DFT results

Q: What does r2SCAN give for Co substituting for Al at the Σ11 (113)[1-10] symmetric tilt grain boundary in L12 Al3Sc (substituting for Al 3.8 Å from the boundary plane, one solute atom per 1.11 nm²) (remark: not checked against measurements)?
A: The segregation energy relative to a substitutional site in bulk Al3Sc (negative = favorable segregation) is 0.17 eV.